DFT results

## clean Ir(111), ordered monolayer of the phosphonic acid C18H39O3P (R-PO(OH)2 → RPO3H* + ½ H2, R = octadecyl), grafting density 4.49 molecules/nm², 2 per simulation cell
optB88-vdW on rev-vdW-DF2 geometries results
remark: not checked against measurements; noisy by about 0.05 eV
work function of the uncoated surface: 5.77 eV

## clean Pd(111), ordered monolayer of the thiol C6H6S (R-SH → RS* + ½ H2, R = phenyl), grafting density 4.36 molecules/nm², 2 per simulation cell
optB88-vdW on rev-vdW-DF2 geometries results
remark: not checked against measurements; r2SCAN+rVV10's magnetism here may be an artefact; noisy by about 0.05 eV
work function of the uncoated surface: 5.58 eV

## bare Ni(111), ordered monolayer of the alkyne C14H26 (R-C≡CH → RCC* + ½ H2, R = dodecyl), 5.5 molecules per nm², 2 per cell
optB88-vdW on rev-vdW-DF2 geometries results
remark: not checked against measurements; noisy by about 0.05 eV
work function of the uncoated surface: 5.39 eV

## clean Nb(110), ordered monolayer of the thiol C6H6S (R-SH → RS* + ½ H2, R = phenyl), grafting density 3.72 molecules/nm², 2 per simulation cell
r2SCAN+rVV10 on rev-vdW-DF2 geometries results
remark: not checked against measurements
work function of the uncoated surface: 4.67 eV

## clean Pt(111), ordered monolayer of the phosphonic acid C11H23O3P (R-PO(OH)2 → RPO3H* + ½ H2, R = undec-10-enyl), grafting density 3.75 molecules/nm², 1 per simulation cell
optB88-vdW on rev-vdW-DF2 geometries results
remark: not checked against measurements; noisy by about 0.05 eV
work function of the uncoated surface: 6.00 eV

## bare Ag(111), ordered monolayer of the thiol C6HF5S (R-SH → RS* + ½ H2, R = pentafluorophenyl), 3.97 molecules per nm², 2 per cell
rev-vdW-DF2 results
remark: not checked against measurements
work function of the uncoated surface: 4.79 eV

## clean Al(111), ordered monolayer of the phosphonic acid C8H19O3P (R-PO(OH)2 → RPO3* + H2, R = octyl), grafting density 3.63 molecules/nm², 1 per simulation cell
optB88-vdW on rev-vdW-DF2 geometries results
remark: not checked against measurements; noisy by about 0.05 eV
work function of the uncoated surface: 4.23 eV

## bare WC(0001), ending in W, ordered monolayer of the carboxylic acid C13H26O2 (R-COOH → RCOO* + ½ H2, R = dodecyl), grafting density 4.55 molecules/nm², 1 per simulation cell
optB88-vdW on rev-vdW-DF2 geometries results
remark: not checked against measurements; noisy by about 0.05 eV
work function of the uncoated surface: 5.07 eV

## clean Cu(110), ordered monolayer of the phosphonic acid C6H7O3P (R-PO(OH)2 → RPO3H* + ½ H2, R = phenyl), grafting density 4.46 molecules/nm², 2 per simulation cell
BEEF-vdW on rev-vdW-DF2 geometries results
remark: not checked against measurements
work function of the uncoated surface: 4.66 eV

## pristine RuAl(110), ordered monolayer of the thiol C11H24S (R-SH → RS* + ½ H2, R = undecyl), grafting density 5.32 molecules/nm², 2 per simulation cell
optB88-vdW on rev-vdW-DF2 geometries results
remark: not checked against measurements; r2SCAN+rVV10's magnetism here may be an artefact; noisy by about 0.05 eV
work function of the uncoated surface: 4.91 eV

## clean Au(111), ordered monolayer of the alkyne C8H6 (R-C≡CH → RCC* + ½ H2, R = phenyl), grafting density 4.58 molecules/nm², 2 per simulation cell
optB88-vdW on rev-vdW-DF2 geometries results
remark: not checked against measurements; noisy by about 0.05 eV; without the herringbone reconstruction
work function of the uncoated surface: 5.50 eV

## pristine TiC(100), ordered monolayer of the phosphonic acid C12H27O3P (R-PO(OH)2 → RPO3H* + ½ H2, R = dodecyl), grafting density 3.57 molecules/nm², 1 per simulation cell
optB88-vdW on rev-vdW-DF2 geometries results
remark: not checked against measurements; noisy by about 0.05 eV
work function of the uncoated surface: 4.71 eV

## clean Ti(0001), ordered monolayer of the thiol C4H10S (R-SH → RS* + ½ H2, R = butyl), grafting density 3.85 molecules/nm², 2 per simulation cell
rev-vdW-DF2 results
remark: not checked against measurements; r2SCAN+rVV10's magnetism here may be an artefact
work function of the uncoated surface: 4.58 eV

## clean Re(0001), ordered monolayer of the amine C12H27N (R-NH2 → RNH2*, R = dodecyl), grafting density 3.81 molecules/nm², 1 per simulation cell
optB88-vdW on rev-vdW-DF2 geometries results
remark: not checked against measurements; noisy by about 0.05 eV
work function of the uncoated surface: 5.26 eV

## clean Rh(111), ordered monolayer of the carboxylic acid C7H6O2 (R-COOH → RCOO* + ½ H2, R = phenyl), grafting density 4.02 molecules/nm², 2 per simulation cell
optB88-vdW on rev-vdW-DF2 geometries results
remark: not checked against measurements; noisy by about 0.05 eV
work function of the uncoated surface: 5.45 eV

## bare RuO2(110), ordered monolayer of the thiol C8H18S (R-SH → RS* + H*, R = octyl, H* on a surface anion), 5.1 molecules per nm², 2 per cell
rev-vdW-DF2 results
remark: not checked against measurements; r2SCAN+rVV10's magnetism here may be an artefact
work function of the uncoated surface: 5.70 eV

## clean Ta(110), ordered monolayer of the carboxylic acid C12H22O2 (R-COOH → RCOO* + ½ H2, R = undec-10-enyl), grafting density 3.72 molecules/nm², 2 per simulation cell
r2SCAN+rVV10 on rev-vdW-DF2 geometries results
remark: not checked against measurements
work function of the uncoated surface: 5.01 eV

## clean Mo(110), ordered monolayer of the carboxylic acid C8H8O2 (R-COOH → RCOO* + ½ H2, R = benzyl), grafting density 3.58 molecules/nm², 1 per simulation cell
rev-vdW-DF2 results
remark: not checked against measurements
work function of the uncoated surface: 4.86 eV

## bare CoSi2(111), ending in a Si-Co-Si trilayer, ordered monolayer of the amine C12H27N (R-NH2 → RNH2*, R = dodecyl), 5.47 molecules per nm², 2 per cell
BEEF-vdW on rev-vdW-DF2 geometries results
remark: not checked against measurements
work function of the uncoated surface: 5.36 eV

## β-Mo2N, clean (001) surface, ordered monolayer of the thiol C6H6S (R-SH → RS* + ½ H2, R = phenyl), grafting density 3.69 molecules/nm², 2 per simulation cell
rev-vdW-DF2 results
remark: not checked against measurements; r2SCAN+rVV10's magnetism here may be an artefact
work function of the uncoated surface: 4.14 eV

## bare θ-TaN(0001), ending in Ta, ordered monolayer of the carboxylic acid C11H5F17O2 (R-COOH → RCOO* + ½ H2, R = 1H,1H,2H,2H-perfluorodecyl), 3.36 molecules per nm², 1 per cell
optB88-vdW on rev-vdW-DF2 geometries results
remark: not checked against measurements; noisy by about 0.05 eV
work function of the uncoated surface: 5.26 eV

## bare NiAl(110), ordered monolayer of the sulfonic acid C8H18O3S (R-SO3H → RSO3* + ½ H2, R = octyl), 4.33 molecules per nm², 1 per cell
optB88-vdW on rev-vdW-DF2 geometries results
remark: not checked against measurements; noisy by about 0.05 eV
work function of the uncoated surface: 4.91 eV